Simulation summary

DFT-r2SCAN run on HfRhGe (P-62m), +2% biaxial strain in the (0001) plane, other dimensions held finished: theoretical band gap = 0.00 eV
MACE-MPA-0 (machine-learned potential) run on AgVLu (Fmm2, No. 42) (remark: doubtful: it relaxed to a cell whose proportions differ from the given one's by over 8%) finished: formation energy per atom = 0.21 eV atom⁻¹
PET-OMat-S (machine-learned potential) run on AlFeSc2O6 (R3, No. 146) (remark: without LO-TO splitting) finished: ω_max(Γ) = 646 cm-1
DFT-PBE run on BiFe4P (P4mm, No. 99) finished: cell volume per atom = 14.4 Å3/atom
PET-OMat-S+D3(BJ) (machine-learned potential) run on WMoTe4 (Cm) finished: cell volume per atom = 24.4 Å3/atom
DFT-HSE06 run on CrPSe4, isolated sheet, +6% biaxial strain in its plane finished: valence band maximum below the vacuum level = 6.31 eV
DFT-PBEsol run on ilmenite FeTiO3, +2% uniaxial strain along [0001], other dimensions held finished: average nearest-neighbor distance = 1.927 Å, shortest O–X distance (X in the first shell) = 1.898 Å, distance from oxygen to the furthest atom in its first coordination sphere = 2.137 Å
CHGNet 0.3.0 (machine-learned potential) run on ordered Sn0.0625Ge0.5625Si0.375 (P3m1, No. 156), +2.4% biaxial strain in the (0001) plane finished: cell volume per atom = 23.5 Å3/atom